First-principles data

We ran r2SCAN+rVV10 on rhombohedral KYTe₂ (space group #166) and found that its formation enthalpy is -1.67 eV per atom.